DFT results

r2SCAN+rVV10 predicts that BaCaSe2 (space group R3m) has an E_hull of 101 meV atom⁻¹, a cohesive energy Ec of 4.73 eV per atom and a mass density of 4.56 g cm⁻³.